1. amorphous InGaZnO4 of low density (5.53 g/cm³), O atom (bonded to 1 In, 1 Ga and 1 Zn; to 2 In, 1 Ga and 1 Zn without the defect; 2.18 Å from the defect) at an O vacancy holding one H (charge -1; as H on metal; the missing O was bonded to 2 In and 1 Ga; nearest metals In at 1.9 Å, Ga at 1.9 Å, In at 2.1 Å, Zn at 3.9 Å and Zn at 3.9 Å): DFT-r2SCAN (remark: such values missed their lab check; a learned potential made the glass; metals trap two of the electrons, and in HSE06 such forms are almost never as stable as charge +1) ¹⁷O quadrupole coupling constant (C_Q) 3.11 MHz, asymmetry parameter η of the electric field gradient tensor 0.69
2. amorphous Ga2O3, O atom (bonded to 3 Ga; 3.46 Å from the defect) at an O vacancy (charge 0; the missing O was bonded to 4 Ga; nearest metals Ga at 1.5 Å, Ga at 1.8 Å, Ga at 2.3 Å, Ga at 2.3 Å and Ga at 3.4 Å): LAK on r2SCAN geometries (remark: such values missed their lab check; a learned potential made the glass) ¹⁷O quadrupole coupling constant (C_Q) 5.13 MHz
3. amorphous In-Zn-O with In:Zn = 1:5, O atom (bonded to 1 In and 3 Zn at 2.03 to 2.21 Å), no defects, quench #2: r2SCAN with semicore states (remark: such values missed their lab check; a learned potential made the glass) ¹⁷O quadrupole coupling constant (C_Q) -2.06 MHz
4. amorphous In-Zn-O with In:Zn = 1:3, O atom (bonded to 4 Zn at 1.94 to 2.15 Å), no defects, quench #2: LAK on r2SCAN geometries (remark: such values missed their lab check; a learned potential made the glass) ¹⁷O quadrupole coupling constant (C_Q) -1.70 MHz